First-principles data

At the transition-state theory on r²SCAN+rVV10 level, one Kr atom in amorphous SiOCN with 11 at.% H (Si$_{40}$O$_{40}$N$_{18}$C$_{10}$H$_{14}$ model) (at the bottleneck in one glass model, encircled by 8 Si, 1 C, 2 N and 5 O atoms, centred 2.12 Å from the closest atom of the undistorted host, tightest contact 2.40 Å from guest Kr to host H) (remark: not checked against measurements; the glass is a bond-switching model; uncertain by an order of magnitude or more; a real film may be far more permeable) shows a log10 permeability coefficient (mol m⁻¹ s⁻¹ Pa⁻¹) for that cell at 200 °C, dilute gas of -23.4 and a log10 permeability coefficient (mol m⁻¹ s⁻¹ Pa⁻¹) for that cell at 400 °C, dilute gas of -20.7.
According to PBEsol ΔSCF on r²SCAN+rVV10 geometries, an N atom (in C7H13N2Zr; bonded to 2 H and Zr; accepting an H bond from O) of the adsorbed product of the step O-Zr(C5H5)(NMe2)2* + NH3 → O-Zr(C5H5)(NH2)(NMe2)* + HNMe2 (earlier: ZrCp(NMe2)3 binds at O-H and loses NMe2 as HNMe2) on α-cristobalite SiO$_2$ (101) with silanol number α$_{OH}$ = 4.9 nm⁻² (single silanols) (surface coverage 0.61 nm⁻²) (remark: its lab check passed, but had no case like this; the product may have lower forms) has a N 1s binding energy (referenced to the vacuum level of the adsorbate-free surface, calibrated to one measured line) of 403.42 eV.
At the a mean-field microkinetic model on rev-vdW-DF2 (worse than guessing on published processes) level, thermal ALD of Cu on Cu(111) from Cu(dmap)2, then HCHO (doses: 10 Pa for 2 s then 100 Pa for 10 s, with 5 s purges, dmap: 1-dimethylamino-2-propoxide) (remark: this model missed its lab check; the precursor already loosens a ligand as it lands; the model has no sink for the precursor's carbon, so any that stays limits growth; unlimited, CVD-like growth from an endless supply of gas) shows a net growth per cycle (GPC) of Cu at 100 °C of 960 atoms/nm², a net growth per cycle (GPC) of Cu at 200 °C of 14000 atoms/nm², a net growth per cycle (GPC) of Cu at 300 °C of 130000 atoms/nm² and a net growth per cycle (GPC) of Cu at 400 °C of 120000 atoms/nm².
According to ωB97M-V//ωB97X-D3(BJ), the gas-phase dissociative ionization e⁻ + Rh(NMe2) → Rh + NMe2⁺ + 2 e⁻ (remark: not checked against measurements; a ground state's spin is unsure; an atom's spin-orbit lowering may be too small; the ion is taken intact, though it has a lower isomer) has an E$_{th}$ (thermochemical, 0 K) of 11.13 eV.
According to RPBE//rev-vdW-DF2, the elementary step CH$_2$CHCHCH$_2$* + * → CH$_2$CHCHCH* + H* on Ru(0001) (remark: not checked against measurements) has a reaction energy for separately adsorbed reactants and products of -0.28 eV.
According to r²SCAN+rVV10, the reaction Ge2H6(g) + H* → GeH3* + GeH4(g) (exchange with a surface group; the molecule's Ge atom gives one of its own H atoms to the leaving group, and takes the surface's) at a surface Si atom that is rebonded to a step on stepped Si(001)-2x1:H surface, SB steps, rebonded edge structure (surface cell area 4.73 nm²) (remark: not checked against measurements; the saddle covers only part of the step) has an energy barrier measured from the adsorbed state of 1.54 eV, an apparent activation energy (TS relative to the separated reactants) of 1.18 eV, a reverse barrier height with respect to the products in their adsorbed state of 1.54 eV and an overall energy barrier including desorption (largest rise from any state to a later one) of 1.54 eV.
At the rev-vdW-DF2 level, CF3C(O)CC(CF)O adsorbed on Al-terminated θ-CuAl2(001) (remark: this method missed its lab check; the surface itself rearranges; some starts fell apart, so it may be short-lived) shows a formation energy (gas-phase reference states: H$_2$O, CH$_4$, HF, H$_2$) of 7.44 eV.
According to transition-state theory on r²SCAN+rVV10, (2,4-dimethylpentadienyl)(ethylcyclopentadienyl)ruthenium adsorbed on amorphous Si$_3$N$_4$ film surface with NH$_2$ and NH site densities of 4.3 and 4.3 nm⁻², respectively (1.16 nm² surface unit cell, gas-phase pressure of 10 Pa) (remark: not checked against measurements; one patch of a glass that a learned potential made; the slab has a lower form) has a log₁₀ of the equilibrium fractional surface coverage of the undissociated molecule at 250 °C, reactions excluded of -5.8.
According to transition-state theory on optB88-vdW//r²SCAN+rVV10, MoCl5 adsorbed on a full inhibitor layer of thiophene (bound by thiophene → C4H3S* + ½ H2; 3.9 per nm²), less one molecule per cell, on TiN (100), bare (1.78 nm² surface unit cell, gas-phase pressure of 10 Pa) (remark: not checked against measurements; its electronic state is in doubt; with estimated vibrations) has a log₁₀ of the equilibrium fractional surface coverage of the undissociated molecule at 400 °C, reactions excluded of 0.0.
At the r²SCAN level, O vacancy with 2 added H atoms near the amorphous HfO$_2$/amorphous InGaZn$_4$O$_7$ interface (in the amorphous HfO$_2$, 1.0 Å away from interface 1) (remark: one site in one model; one charge is only metastable; a nearby site is lower; a lower state of another sort isn't counted; the same calculation in HSE06 missed its lab check) shows a defect level (+2/+1) above E$_V$ of a-InGaZn$_4$O$_7$ of 3.57 eV.
At the r²SCAN+rVV10//rev-vdW-DF2 level, the reaction RhCp(CO)2(g) + 23/12 O2(g) → Rh(s) + 2/3 CpH(g) + 5/3 CO2(g) + 2 CO(g) + 1/2 H2O(g) (remark: this method missed its lab check, putting depositions too far uphill) shows a reaction energy (electronic) of -6.44 eV, a reaction Gibbs energy at 200 °C with all gaseous species at partial pressures of 1 bar of -7.73 eV, a reaction Gibbs energy at 300 °C with all gaseous species at partial pressures of 1 bar of -7.98 eV and a reaction Gibbs energy at 400 °C with all gaseous species at partial pressures of 1 bar of -8.23 eV.
At the RPBE//rev-vdW-DF2 level, the elementary step MoOI$_2$* + * → MoI$_2$* + O* on Mo(321) (remark: this method puts whole depositions too far uphill; a bond is so stretched that an adsorbate may be little more than its pieces) shows a reaction energy for separately adsorbed reactants and products of -0.38 eV.